Computed values

Compound, Space group, Method, Density of states within about 0.2 eV of the Fermi level [states/eV per atom]
CaInN, P4/nmm, MS-B86bl, 0.124